| crystal | system | functional | remark | result |
|---|---|---|---|---|
| F solute at the Σ9(114)[1-10] STGB in bcc Mo | Γ = 1/0.84 atoms/nm² | DFT-PBEsol | only its sign in r2SCAN was checked against measurements | Rice-Wang change in cleavage work per impurity atom (negative when embrittling), impurity at its minimum-energy site on either cleaved surface -3.06 eV |
| tellurium impurity at the CSL Σ5 (310)[001] symmetric tilt boundary in fcc copper | Γ = 1/0.81 atoms/nm² | DFT (r2SCAN) | only its sign was checked against measurements | Rice-Wang change in cleavage work per impurity atom (negative when embrittling), impurity at its minimum-energy site on either cleaved surface -2.29 eV; change in ideal work of separation per area, solute in its most stable free-surface site on either side -0.45 J/m² |